{"formula": "ordered MoSe0.25Te1.75", "sg": "P3m1", "case": "neutral molybdenum-on-tellurium antisite (site 5 of 7), supercell of 36 atoms", "xc": "LDA", "remark": "doubtful", "total spin moment per cell [μ_B]": 0.000, "max. atomic spin moment ms [μ_B]": 0.000}
{"formula": "CdMg2C3N6", "sg": "C2/m", "xc": "LDA", "remark": "doubtful: it includes the strain energy of another functional's geometry", "formation enthalpy [eV per atom]": -0.55}
{"formula": "(100) Fe2YB2 surface", "sg": "I4/mmm", "case": "thickness t = 3.6 Å", "xc": "PBE", "D(E) averaged from about 0.2 eV below to about 0.2 eV above EF [states/eV per atom]": 0.725, "electron spin polarization in an energy window around EF [%]": -34.84, "max. atomic spin moment ms [μ_B]": 1.992}
{"formula": "In4P3As", "sg": "Cm", "case": "(010) surface, 10.5 Å film", "xc": "r2SCAN", "conduction band minimum below the vacuum level [eV]": 3.93}
{"formula": "Cr2WMoSi8", "sg": "P-1", "xc": "PBEsol", "average bond length from Mo to its 10 closest atoms [angstrom]": 2.576}
{"formula": "copper aluminum ditelluride", "sg": "R-3m", "case": "substitutional zinc impurity at the copper site, substituted fraction x = 1/7", "xc": "PBEsol", "substitution energy E_sub [eV]": -0.45}
{"formula": "Mo3WSeTe7", "sg": "P3m1", "xc": "rVV10", "computed width of the largest electronic gap close to EF [eV]": 0.332, "computed HOMO-LUMO gap [eV]": 0.332}
{"formula": "(001) t-lanthanum niobate surface", "case": "thickness t = 5.9 Å", "xc": "PBE0@PBE", "ionisation energy [eV]": 8.40}
{"formula": "(110) CsCl-type AuLu surface", "case": "thickness t = 5.0 Å", "xc": "PBE", "computed VBM–CBM gap [eV]": 0.00, "expt.": "bulk AuLu (CsCl type, Pm-3m): band gap = 0 eV (a metal, no gap)"}
{"formula": "(111) L12 Ni3Mn surface", "case": "thickness t = 4.1 Å", "xc": "PBE", "D(E) averaged from about 0.2 eV below to about 0.2 eV above EF [states/eV per atom]": 1.117, "electron spin polarization in an energy window around EF [%]": -57.17, "max. atomic spin moment ms [μ_B]": 3.674}
{"formula": "Zn2Co3O8", "sg": "P63mc", "case": "neutral cobalt vacancy defect, supercell of 26 atoms", "xc": "r²SCANh", "remark": "doubtful", "computed width of the largest electronic gap close to EF [eV]": 0.415, "computed HOMO-LUMO gap [eV]": 0.415}
{"formula": "In2SiGeO7", "sg": "Cm", "xc": "MACE-MPA-0 (machine-learned potential)", "polycrystalline shear modulus in the Voigt-Reuss-Hill approximation [GPa]": 51.86, "isotropic Young's modulus in the Voigt–Reuss–Hill (VRH) scheme [GPa]": 137.2, "maximum phonon frequency at Γ (simulation cell) [cm-1]": 1009, "ΔH_mix relative to In2Ge2O7 (C2/m) and In2Si2O7 (C2/m) [meV per atom]": 4.514, "VRH Poisson's ratio": 0.323, "polycrystalline P-wave velocity [km s⁻¹]": 6.201}
{"formula": "ScGe2SbTe5", "sg": "P3m1", "case": "substitutional sulfur impurity at the tellurium site (next to 3 Sb), substituted fraction x = 1/20", "xc": "rVV10", "computed width of the largest electronic gap close to EF [eV]": 0.320, "computed HOMO-LUMO gap [eV]": 0.320}
{"formula": "(0001) hexagonal close-packed nickel surface", "case": "thickness t = 15.9 Å", "xc": "PBE", "E_vac − EF [eV]": 5.15, "expt.": "Ni (Fm-3m): work function = 5.15 eV (clean metal electrode)"}
{"formula": "Al2CO", "sg": "P-6m2", "xc": "SevenNet-0 (machine-learned potential)", "volume [Å3/atom]": 10.7}
{"formula": "ordered Mg0.5Zn0.5Te", "sg": "P-4m2", "xc": "PBE", "maximum phonon frequency at Γ (simulation cell) [cm-1]": 263.9, "ΔH_mix relative to MgTe (F-43m) and ZnTe (F-43m) [meV per atom]": 15.77}